First-principles data

Within r2SCAN+rVV10, Ba-doped, O-deficient tetragonal HfO2 (P42/nmc) with Ba on 6.25% of cation sites and compensating vacancies on 3.12% of O sites (clamped to the polar phase's (001) plane at -2% biaxial strain, in its own lowest orientation, one quasi-random Hf30Ba2O62 cell) (remark: the tetragonal cell is distorted, and is tetragonal only on average) is found to have a mean atomic charge of Ba from Bader analysis of 1.54 e, a mean atomic charge of Hf from Bader analysis of 2.72 e and a mean atomic charge of O from Bader analysis of -1.37 e.